Simulation summary

Compound & Space group & Case & Functional & Result \\
\hline
layered LiRhO2 & R-3m & +1.6% uniaxial strain along [11-20] & PW91 & energy relative to the unstrained structure 1.421 meV atom⁻¹; σ_uniaxial (tensile > 0) 3.008 GPa \\
hawleyite (cadmium sulfide) & - & (110)-plane biaxial strain: +2.25%, cell clamped out of plane & Stillinger-Weber (force field) & energy relative to the unstrained structure 11.48 meV atom⁻¹; mean in-plane stress (negative in compression) 3.166 GPa \\
zinc-blende aluminum antimonide & - & ε_[001] = +1.5%, uniaxial & SCAN & energy relative to the unstrained structure 1.222 meV atom⁻¹; σ_uniaxial (tensile > 0) 0.941 GPa \\
tetragonal ordered AlP0.5As0.5 & P-4m2 & (001)-plane biaxial strain: +4.5%, cell clamped out of plane & GFN1-xTB (tight binding) & energy relative to the unstrained structure 36.12 meV atom⁻¹; mean in-plane stress (negative in compression) 5.351 GPa \\
tetragonal ordered Ge0.5Si0.5C & P-4m2 & under biaxial strain of -2% in the (100) plane & GGA-PBE & energy relative to the unstrained structure 14.40 meV atom⁻¹; mean in-plane stress (negative in compression) -10.30 GPa \\
trigonal Al2BAs3 & P3m1 & +2.4% shear deformation between [1-100] and [0001] & GGA-PBEsol & energy relative to the unstrained structure 1.401 meV atom⁻¹; shearing stress (τ) 0.933 GPa \\
zinc-blende aluminum arsenide & - & ε_[110] = -1.5%, uniaxial & LDA & energy relative to the unstrained structure 1.776 meV atom⁻¹; σ_uniaxial (tensile > 0) -1.698 GPa \\
beta-sodium azide & - & ε_[0001] = +3%, uniaxial & PET-OMAD-S (machine-learned potential) & energy relative to the unstrained structure 2.861 meV atom⁻¹; σ_uniaxial (tensile > 0) 2.180 GPa \\
2H-MoSSe & P63mc & under biaxial strain of +1% in the (0001) plane & rev-vdW-DF2 & energy relative to the unstrained structure 2.602 meV atom⁻¹; mean in-plane stress (negative in compression) 2.333 GPa \\
γ-titanium aluminide & - & ε_[110] = +2%, uniaxial & PET-OMat-S (machine-learned potential) & energy relative to the unstrained structure 2.267 meV atom⁻¹; σ_uniaxial (tensile > 0) 2.156 GPa \\
trigonal lanthanum aluminum germanide LaAl2Ge2 & P-3m1 & ε_[0001] = -2%, uniaxial & MACE-MPA-0 (machine-learned potential) & energy relative to the unstrained structure 1.808 meV atom⁻¹; σ_uniaxial (tensile > 0) -1.303 GPa \\
CuAu-I Ga0.5Al0.5As & - & under biaxial strain of -1.2% in the (110) plane & rev-vdW-DF2 & energy relative to the unstrained structure 2.356 meV atom⁻¹; mean in-plane stress (negative in compression) -1.329 GPa \\
trigonal Ni-Ga compound Ni2Ga3 & P-3m1 & under biaxial strain of +2% in the (0001) plane & PET-OMAD-S (machine-learned potential) & energy relative to the unstrained structure 8.400 meV atom⁻¹; mean in-plane stress (negative in compression) 4.777 GPa \\
wurtzite zinc sulfide & P63mc & under biaxial strain of +1% in the (0001) plane & PET-OMat-S+D3(BJ) (machine-learned potential) & energy relative to the unstrained structure 1.667 meV atom⁻¹; mean in-plane stress (negative in compression) 1.388 GPa \\
MoSi2-type OsAl2 & - & under biaxial strain of -1% in the (110) plane & LDA & energy relative to the unstrained structure 4.134 meV atom⁻¹; mean in-plane stress (negative in compression) -4.996 GPa \\
B1 barium selenide & - & (001)-plane biaxial strain: +1.5%, cell clamped out of plane & GGA-PBE & energy relative to the unstrained structure 4.387 meV atom⁻¹; mean in-plane stress (negative in compression) 1.278 GPa \\